{"compound": "Ag-doped Rh Σ5 (310)[001] symmetric tilt grain boundary (fcc)", "system": "solute swapped for a Rh atom 1.8 Å from the plane of the boundary, one per 0.91 nm² of boundary area", "method": "r²SCAN", "remark": "this method missed its lab check", "segregation energy from a substitutional site in bulk Rh (negative if bound) [eV]": -0.08}
{"compound": "interfacial F in the Rh(111)/Ta-TaN(0001) coincidence interface (Ta-terminated TaN, WC structure type)", "system": "substitutional on Rh (1.3 Å from the interface plane, one solute per 1.00 nm²), 16:13 commensurate cells, misorientation 13.9°, TaN strains 1.5% and 1.5%", "method": "r²SCAN", "remark": "not checked against measurements; an idealized interface, with no sites tried inside the TaN", "segregation energy from a substitutional site in bulk Rh (negative if bound) [eV]": -1.57}